First-principles data

[transition-state theory on HSE06-D3(BJ)//r2SCAN+rVV10] bare anatase TiO2(101) surface, ligand transfer O* + NbF5 → O-NbF4* + F*, which hands F to a top Ti atom (originally bonded to 5 O), cell area 1.55 nm² (remark: not checked against measurements; a higher saddle may lie on the way): common logarithm of the elementary-step rate constant in s⁻¹ at 150 °C, referenced to the adsorbed state = 8.1, common logarithm of the elementary-step rate constant in s⁻¹ at 250 °C, referenced to the adsorbed state = 8.9, common logarithm of the elementary-step rate constant in s⁻¹ at 350 °C, referenced to the adsorbed state = 9.5
[ωB97X-D3(BJ)] gaseous HfOF2, name: difluorooxohafnium: zero-point vibrational energy (ZPVE) = 0.166 eV